Calculated properties

According to PBE0-D3(BJ)//ωB97X-D3(BJ), the gas-phase dissociation Me2SO2 → CH3SO2 + CH3 (parent molecule: dimethyl sulfone) (remark: not checked against measurements) has a bond dissociation energy at 0 K of 2.92 eV.

At the B2GP-PLYP-D3(BJ)//ωB97X-D3(BJ) level, the gas-phase dissociation GaMe2(OMe) → GaMe2 + OCH3 (remark: not checked against measurements) shows a bond dissociation energy at 0 K of 4.12 eV.

According to CCSD(T)//ωB97X-D3(BJ), W(CO)2(NH3)(g) dissociating to W(CO)(NH3)(g) and CO(g) (remark: not checked against measurements) has a bond dissociation energy at 0 K of 2.15 eV.

At the PBE0-D3(BJ)//ωB97X-D3(BJ) level, the In + I dissociation channel of the isolated InI molecule (remark: not checked against measurements) shows a bond dissociation energy at 0 K of 3.24 eV.

At the PBE0-D3(BJ)//ωB97X-D3(BJ) level, the gas-phase dissociation Si(OH)(OEt)2 → Si(OEt)2 + OH (remark: not checked against measurements) shows a bond dissociation energy at 0 K of 3.39 eV.

According to PBE0-D3(BJ)//ωB97X-D3(BJ), the gas-phase dissociation W(CO)4(NCMe) → W(CO)3(NCMe) + CO (NCMe: acetonitrile) (remark: not checked against measurements) has a bond dissociation energy at 0 K of 1.96 eV.

At the ωB97M-V//ωB97X-D3(BJ) level, the gas-phase dissociation ZnMe2(PMe3) → ZnMe(PMe3) + CH3 (remark: not checked against measurements) shows a bond dissociation energy at 0 K of 3.16 eV.

At the r2SCAN-D4//ωB97X-D3(BJ) level, the gas-phase dissociation AlF3(py) → AlF3 + pyridine (py: pyridine) (remark: not checked against measurements) shows a bond dissociation energy at 0 K of 1.89 eV.

At the CCSD(T)//ωB97X-D3(BJ) level, the gas-phase dissociation AsH2(NHtBu) → AsH(NHtBu) + H (remark: not checked against measurements) shows a bond dissociation energy at 0 K of 2.87 eV.

According to r2SCAN-D4//ωB97X-D3(BJ), the gas-phase dissociation SnH2Et → SnHEt + H (remark: not checked against measurements) has a bond dissociation energy at 0 K of 2.14 eV.

According to ωB97M-V//ωB97X-D3(BJ), the gas-phase bond fission of SiHClBrI yielding SiClBrI + H (remark: not checked against measurements) has a bond dissociation energy at 0 K of 3.73 eV.

At the ωB97M-V//ωB97X-D3(BJ) level, the gas-phase dissociation CH2=C=O → CH2C + O (parent molecule: ketene) (remark: not checked against measurements) shows a bond dissociation energy at 0 K of 7.27 eV.

At the PBE0-D3(BJ)//ωB97X-D3(BJ) level, the gas-phase dissociation SnH3(vinyl) → SnH3 + C2H3 (remark: not checked against measurements) shows a bond dissociation energy at 0 K of 3.12 eV.

At the r2SCAN-D4//ωB97X-D3(BJ) level, the gas-phase dissociation InCl(OEt) → InCl + OEt (remark: not checked against measurements; a structure keeps a stray imaginary mode) shows a bond dissociation energy at 0 K of 1.08 eV.

At the ωB97M-V//ωB97X-D3(BJ) level, the gas-phase dissociation AlCl2(SH) → AlCl(SH) + Cl (remark: not checked against measurements) shows a bond dissociation energy at 0 K of 5.04 eV.

At the r2SCAN-D4//ωB97X-D3(BJ) level, the gas-phase dissociation MoCl2(NMe2) → MoCl2 + NMe2 (remark: not checked against measurements) shows a bond dissociation energy at 0 K of 3.29 eV.

According to ωB97M-V//ωB97X-D3(BJ), the Au + O dissociation channel of the isolated AuO molecule (remark: not checked against measurements; includes a large, rough spin-orbit shift) has a bond dissociation energy at 0 K of 2.16 eV.

According to CCSD(T)//ωB97X-D3(BJ), the gas-phase dissociation Fe(CO)4 → Fe(CO)3 + CO (remark: not checked against measurements; a ground state's spin is unsure; spin-contaminated) has a bond dissociation energy at 0 K of 1.60 eV.

According to ωB97M-V//ωB97X-D3(BJ), the gas-phase dissociation AuMe(CO) → Au(CO) + CH3 (remark: not checked against measurements) has a bond dissociation energy at 0 K of 3.49 eV.

At the ωB97M-V//ωB97X-D3(BJ) level, the O + F dissociation channel of the isolated OF molecule (remark: not checked against measurements) shows a bond dissociation energy at 0 K of 2.29 eV.

According to CCSD(T)//ωB97X-D3(BJ), the gas-phase bond fission of RuO2F yielding RuOF + O (remark: not checked against measurements; some of this molecule's thresholds have a large triples correction; a ground state's spin is unsure) has a bond dissociation energy at 0 K of 4.82 eV.

According to ωB97M-V//ωB97X-D3(BJ), the gas-phase dissociation TaF4(NHtBu) → TaF4 + NHtBu (remark: not checked against measurements) has a bond dissociation energy at 0 K of 4.03 eV.

At the PBE0-D3(BJ)//ωB97X-D3(BJ) level, the gas-phase dissociation SiF3(dmp) → SiF3 + dmp (dmp: 3-dimethylaminopropyl) (remark: not checked against measurements) shows a bond dissociation energy at 0 K of 4.22 eV.

According to B2GP-PLYP-D3(BJ)//ωB97X-D3(BJ), the gas-phase dissociation Zn(OEt) → Zn + OEt (remark: not checked against measurements; a structure keeps a stray imaginary mode) has a bond dissociation energy at 0 K of 1.21 eV.

At the CCSD(T)//ωB97X-D3(BJ) level, SnCl2(NH3)(g) dissociating to SnCl2(g) and NH3(g) (remark: not checked against measurements) shows a bond dissociation energy at 0 K of 0.89 eV.

At the B2GP-PLYP-D3(BJ)//ωB97X-D3(BJ) level, the gas-phase bond fission of SiH(NCO) yielding Si(NCO) + H (remark: not checked against measurements) shows a bond dissociation energy at 0 K of 3.02 eV.

At the r2SCAN-D4//ωB97X-D3(BJ) level, the gas-phase dissociation SiHF3 → SiHF2 + F (remark: not checked against measurements) shows a bond dissociation energy at 0 K of 6.83 eV.

At the ωB97M-V//ωB97X-D3(BJ) level, the gas-phase dissociation W(CO)4(PH3) → W(CO)4 + PH3 (remark: not checked against measurements) shows a bond dissociation energy at 0 K of 1.56 eV.

According to PBE0-D3(BJ)//ωB97X-D3(BJ), the gas-phase bond fission of WCl2Br2 yielding WCl2Br + Br (remark: not checked against measurements) has a bond dissociation energy at 0 K of 3.27 eV.

At the CCSD(T)//ωB97X-D3(BJ) level, the gas-phase dissociation Ir(NMe2) → Ir + NMe2 (remark: not checked against measurements) shows a bond dissociation energy at 0 K of 2.89 eV.

According to ωB97M-V//ωB97X-D3(BJ), the gas-phase bond fission of (SiF3)2O yielding SiF3OSiF2 + F (parent molecule: hexafluorodisiloxane) (remark: not checked against measurements) has a bond dissociation energy at 0 K of 7.04 eV.

According to CCSD(T)//ωB97X-D3(BJ), the Pt + F dissociation channel of the isolated PtF molecule (remark: not checked against measurements; a ground state's spin is unsure) has a bond dissociation energy at 0 K of 3.45 eV.